{"compound": "RuIrGeV", "space_group": "P4mm", "method": "PBEsol", "lowest optical phonon at the zone centre (negative if imaginary) [cm⁻¹]": 58.57}
{"compound": "zinc-blende AlAs", "system": "at 8 GPa", "measured": "AlAs (cubic, F-43m) at ambient pressure: electron mobility = 180 cm²/(V s) (300 K); AlAs (zincblende, F-43m) at ambient pressure: hole mobility = 0.02 m²/(V s) (298 K)", "method": "PBEsol on HSE06 bands + spin-orbit coupling", "electron mobility at 300 K (mean over directions) [cm²/(V s)]": 600.0, "hole mobility at 300 K (mean over directions) [cm²/(V s)]": 209.0}
{"compound": "COTi2", "space_group": "R-3m", "method": "MACE-MPA-0 (machine-learned potential)", "volume [Å³/atom]": 10.1}
{"compound": "hafnium platinum silicide (HfPtSi)", "space_group": "F-43m", "method": "PBEsol", "bulk modulus [GPa]": 174}
{"compound": "indium aluminum nitride (InAlN2)", "space_group": "P3m1", "system": "-1.6% biaxial strain in the (0001) plane", "method": "PBEsol", "shear modulus (Hill average) [GPa]": 76.31, "Young's modulus (Hill average) [GPa]": 200.1, "elastic constant C11 [GPa]": 282.1, "elastic constant C12 [GPa]": 124.9, "elastic constant C13 [GPa]": 102.9}
{"compound": "3C-CSi", "system": "+1.5% biaxial strain in the (110) plane", "measured": "unstrained CSi (cubic, F-43m): smallest direct gap = 6.0 eV (300 K)", "method": "HSE06@PBE", "calculated smallest direct gap [eV]": 5.530}
{"compound": "As2BGa", "space_group": "P-4m2", "method": "PET-OMAD-S (machine-learned potential)", "remark": "without LO-TO splitting", "top optical phonon [cm-1]": 597}
{"compound": "D022 Al3Ti", "system": "+1.5% biaxial strain in the (001) plane", "method": "SevenNet-l3i5 (machine-learned potential)", "lowest optical phonon at the zone centre (negative if imaginary) [cm⁻¹]": 175.5}